{"compound": "rock-salt ZrN", "space_group": "Fm-3m", "system": "O on N's site", "method": "r²SCAN", "remark": "not checked against measurements", "triply degenerate eigenvalue of the elastic dipole tensor (> 0 for dilatation of the crystal) [eV]": 0.5}
{"compound": "InAl7N8", "space_group": "Cm", "system": "Fe on In's site, an ordered alloy", "method": "HSE", "nearest-neighbor Fe-N distance (charge state +1) [Å]": 1.88, "Δr(Fe) from the lattice site, q = +1 [Å]": 0.02, "nearest-neighbor Fe-N distance (charge state 0) [Å]": 1.94, "Δr(Fe) from the lattice site, q = 0 [Å]": 0.02, "nearest-neighbor Fe-N distance (charge state -1) [Å]": 2.02, "Δr(Fe) from the lattice site, q = -1 [Å]": 0.02}
{"compound": "orthorhombic La₅Ni₆In₁₁", "space_group": "No. 65", "system": "r2SCAN-relaxed structure, c < a < b", "method": "LAK", "vF (Fermi-surface average) [×10⁵ m/s]": 3.74}
{"compound": "wurtzite AlN alloyed with Sr and Ti at 4.17% and 4.17% of the cation sites, respectively", "system": "fully relaxed, single Al₄₄Sr₂Ti₂N₄₈ SQS", "method": "r²SCAN", "remark": "the same calculation in HSE06 missed its lab check", "calculated energy band gap (counting any defect levels) [eV]": 2.79}
{"compound": "Ir3Ta", "space_group": "Pm-3m", "system": "superlattice intrinsic stacking fault on (111), with a shift of 1/3[-1-12]", "method": "LDA on r2SCAN geometries", "remark": "the same calculation in r2SCAN missed its lab check", "fault energy per unit area [mJ/m²]": -4.9}
{"compound": "cubic Rh", "space_group": "No. 225", "system": "uniaxial tension along [111] superimposed on a constant hydrostatic tensile stress of 2 GPa, other stress components relaxed, stress and strain relative to the hydrostatic state", "method": "r²SCAN", "remark": "run without spin, though a magnetic state lies lower at the highest stress; past the first instability in r2SCAN", "lateral strain ε_lat normal to the plane containing the load axis and [11̄0] at 25% longitudinal tensile strain [%]": -3.2}
{"compound": "interstitial O₂ molecule in InGaZnO₄ (amorphous, low density, 5.24 g/cm³)", "system": "site: beside a void, form at q = 0: triplet O₂, metal bonds: none on either O, EC − EF = 0 eV, reference: O₂(g)", "method": "HSE", "remark": "a learned potential made the glass; not checked against measurements, and a related check on crystals missed; without dispersion; one site in one model", "E_form, charge state 0 [eV]": 0.02, "E_form, charge state -1 [eV]": 0.29, "E_form, charge state -2 [eV]": -0.39}
{"compound": "bare NiSi (010) substrate (Pnma axes, b < a, c)", "system": "surface Si atom (bonded to H, 4 Ni and Si; 0.1 Å above the adsorbate-free surface's top heavy atom) beside reacted SiH3 (split into SiH2 (on Ni and Si) and H (on Si)), at a coverage of 0.89/nm²", "method": "r2SCAN+rVV10", "remark": "the thin slab distorts; the surface is metastable, as it has a lower form; other products may be lower", "d_Si-H [Å]": 1.50, "Si-Ni bond length (min) [Å]": 2.27, "d_max(Si–Ni) [Å]": 2.36, "bonded Si–Si distance [Å]": 2.59}